Computed values

DFT (LDA) run on 1T-HfSe2 [P-3m1, trigonal], free-standing 2D crystal, 3-layer slab finished: valence band maximum below the vacuum level = 5.66 eV
DFT-HSE06 run on monoclinic ordered W0.5Mo0.5Te2 [Cm, monoclinic], free-standing 2D crystal, 1L finished: valence band maximum below the vacuum level = 5.10 eV
DFT-PBE run on orthorhombic GaIn2Sb3 [Imm2, orthorhombic], (010) slab, film 6.9 angstroms in thickness finished: valence band maximum below the vacuum level = 4.49 eV
DFT-r2SCAN run on rhombohedral Li5NCl2 [R-3m, rhombohedral], (11-20) slab, film 7.2 angstroms in thickness finished: valence band maximum below the vacuum level = 3.57 eV
DFT-PBEsol run on ordered BiSbSe0.5Te2.5, free-standing 2D crystal (remark: doubtful) finished: valence band maximum below the vacuum level = 5.31 eV
WC run on zinc-blende AlAs, (110) slab, film 18.1 angstroms in thickness finished: valence band maximum below the vacuum level = 5.26 eV [experiment: AlAs (F-43m): ionisation energy 6 eV]
HSE06@PBE run on trigonal AlGaInN3 [P3m1, trigonal], (11-20) slab, film 4.9 angstroms in thickness finished: valence band maximum below the vacuum level = 5.98 eV
DFT-PBEsol run on trigonal WSSe [P3m1, trigonal], free-standing 2D crystal, 3-layer slab (remark: doubtful) finished: valence band maximum below the vacuum level = 4.50 eV